amorphous 1:4:1 indium-gallium-zinc oxide, In atom (bonded to 4 O; 3.81 Å from the defect) at an O vacancy holding one H (charge -1; as H on metal; the missing O was bonded to 3 Ga; nearest metals Ga at 1.5 Å, Ga at 2.1 Å, Ga at 2.4 Å, Ga at 3.7 Å and Ga at 3.8 Å) by r2SCAN meta-GGA (remark: not checked against measurements; a learned potential made the glass; metals trap two of the electrons, and in HSE06 such forms are almost never as stable as charge +1; without the cell's charged background, about 0.2 eV higher per unit of positive charge; with the core hole its sign may differ) → initial-state In 1s binding-energy shift (relative to its element's mean in the defect-free film) 0.01 eV, initial-state In 1s binding-energy shift (relative to the same atom without the defect) -0.19 eV